{"compound": "Ga₂O₃ with an amorphous structure", "system": "O atom (bonded to 3 Ga; 2.50 Å from the defect) at an O vacancy holding one H (charge +1; as H on metal; the missing O was bonded to 3 Ga; nearest metals Ga at 1.7 Å, Ga at 1.8 Å, Ga at 2.4 Å, Ga at 3.0 Å and Ga at 3.1 Å)", "method": "r2SCAN meta-GGA", "remark": "such values missed their lab check; a learned potential made the glass; includes a lasting rearrangement of the glass", "nuclear quadrupole coupling constant C_Q of ¹⁷O [MHz]": 3.76, "quadrupolar asymmetry parameter ηQ": 0.71}
{"compound": "a-InGaZnO₄ model prepared by cooling at 270 K/ps", "system": "O atom (bonded to 2 In and 2 Zn at 1.97 to 2.19 Å), defect-free, quenched sample 5", "method": "r2SCAN meta-GGA", "remark": "such values missed their lab check; a learned potential made the glass", "nuclear quadrupole coupling constant C_Q of ¹⁷O [MHz]": -1.88, "quadrupolar asymmetry parameter ηQ": 0.45}
{"compound": "amorphous In-Ga-Zn oxide (In:Ga:Zn = 4:2:3)", "system": "O atom (bonded to 1 In, 1 Ga and 2 Zn; 2.71 Å from the defect) at an O vacancy holding two H (charge 0; as two H on metals; the missing O was bonded to 2 In and 2 Ga; nearest metals Ga at 1.7 Å, Ga at 2.2 Å, In at 2.4 Å, In at 2.4 Å and Zn at 3.6 Å)", "method": "r2SCAN meta-GGA", "remark": "such values missed their lab check; a learned potential made the glass", "nuclear quadrupole coupling constant C_Q of ¹⁷O [MHz]": -1.77, "quadrupolar asymmetry parameter ηQ": 0.58}
{"compound": "non-crystalline In-Ga oxide of metal composition In:Ga = 3:1", "system": "O atom (bonded to 2 In and 1 Ga; 2.84 Å from the defect) at interstitial H (charge -1; as H on metal; nearest metals In at 1.9 Å, In at 2.0 Å, Ga at 2.8 Å, Ga at 3.2 Å and In at 3.4 Å)", "method": "LAK on r2SCAN geometries", "remark": "such values missed their lab check; a learned potential made the glass; usually not the lowest form at this charge", "nuclear quadrupole coupling constant C_Q of ¹⁷O [MHz]": 4.53}
{"compound": "amorphous 5:1:6 indium-gallium-zinc oxide", "system": "O atom (bonded to 1 In and 3 Zn; 3.79 Å from the defect) at interstitial H (charge -1; as H on metal; nearest metals Zn at 1.6 Å, Zn at 1.7 Å, In at 2.7 Å, In at 3.4 Å and Ga at 3.6 Å)", "method": "HSE06 on r2SCAN geometries", "remark": "such values missed their lab check; a learned potential made the glass; usually not the lowest form at this charge; includes a lasting rearrangement of the glass", "nuclear quadrupole coupling constant C_Q of ¹⁷O [MHz]": -2.03}
{"compound": "amorphous 2:1:2 indium-gallium-zinc oxide", "system": "O atom (bonded to 1 In and 3 Zn at 1.95 to 2.17 Å), defect-free, quenched sample 3", "method": "HSE06 on r2SCAN geometries", "remark": "such values missed their lab check; a learned potential made the glass", "nuclear quadrupole coupling constant C_Q of ¹⁷O [MHz]": 1.18}
{"compound": "amorphous 2:1:1 indium-gallium-zinc oxide", "system": "O atom (bonded to 1 Ga and 2 Zn at 1.83 to 1.96 Å), defect-free, quenched sample 7", "method": "HSE06 on r2SCAN geometries", "remark": "such values missed their lab check; a learned potential made the glass", "nuclear quadrupole coupling constant C_Q of ¹⁷O [MHz]": 5.50}
{"compound": "non-crystalline In-Zn oxide of metal composition In:Zn = 2:1", "system": "O atom (bonded to 4 In; 3.88 Å from the defect) at an O vacancy holding two H (charge +2; as one H on metal and a hydroxyl; the missing O was bonded to 2 In and 2 Zn; nearest metals In at 2.0 Å, Zn at 2.1 Å, In at 2.7 Å, Zn at 3.3 Å and Zn at 3.4 Å)", "method": "r2SCAN meta-GGA", "remark": "such values missed their lab check; a learned potential made the glass; the sign means little, as η is near 1", "nuclear quadrupole coupling constant C_Q of ¹⁷O [MHz]": -2.09, "quadrupolar asymmetry parameter ηQ": 0.91}
{"compound": "amorphous In-Ga-Zn oxide (In:Ga:Zn = 1:3:2)", "system": "O atom (bonded to 2 Ga and 1 Zn at 1.85 to 1.88 Å), defect-free, quenched sample 4", "method": "r2SCAN meta-GGA", "remark": "such values missed their lab check; a learned potential made the glass", "nuclear quadrupole coupling constant C_Q of ¹⁷O [MHz]": 5.97, "quadrupolar asymmetry parameter ηQ": 0.62}
{"compound": "amorphous 5:1:3 indium-gallium-zinc oxide", "system": "O atom (bonded to 2 In and 2 Zn at 2.00 to 2.18 Å), defect-free, quenched sample 1", "method": "LAK on r2SCAN geometries", "remark": "such values missed their lab check; a learned potential made the glass", "nuclear quadrupole coupling constant C_Q of ¹⁷O [MHz]": 0.95}
{"compound": "amorphous In-Ga-Zn oxide (In:Ga:Zn = 10:1:1)", "system": "O atom (bonded to 2 In and 1 Ga; 2.86 Å from the defect) at an O vacancy holding two H (charge 0; as two H on metals; the missing O was bonded to 3 In; nearest metals In at 1.7 Å, In at 2.3 Å, In at 2.3 Å, In at 3.1 Å and In at 3.6 Å)", "method": "HSE06 on r2SCAN geometries", "remark": "such values missed their lab check; a learned potential made the glass", "nuclear quadrupole coupling constant C_Q of ¹⁷O [MHz]": 5.51}
{"compound": "amorphous 1:1:2 indium-gallium-zinc oxide", "system": "O atom (bonded to 1 Ga and 2 Zn at 1.83 to 1.92 Å), defect-free, quenched sample 6", "method": "HSE06 on r2SCAN geometries", "remark": "such values missed their lab check; a learned potential made the glass", "nuclear quadrupole coupling constant C_Q of ¹⁷O [MHz]": 5.01}
{"compound": "amorphous 3:1:1 indium-gallium-zinc oxide", "system": "O atom (bonded to 2 In and 1 Ga at 1.89 to 2.12 Å), defect-free, quenched sample 3", "method": "r2SCAN meta-GGA", "remark": "such values missed their lab check; a learned potential made the glass", "nuclear quadrupole coupling constant C_Q of ¹⁷O [MHz]": 3.46, "quadrupolar asymmetry parameter ηQ": 0.62}
{"compound": "amorphous 3:1:2 indium-gallium-zinc oxide", "system": "O atom (bonded to 3 In and 1 Zn; 3.34 Å from the defect) at an O vacancy holding one H (charge +1; as H on metal; the missing O was bonded to 3 In and 1 Ga; nearest metals In at 2.0 Å, In at 2.2 Å, In at 2.3 Å, Ga at 2.8 Å and Zn at 3.2 Å)", "method": "LAK on r2SCAN geometries", "remark": "such values missed their lab check; a learned potential made the glass", "nuclear quadrupole coupling constant C_Q of ¹⁷O [MHz]": 3.74}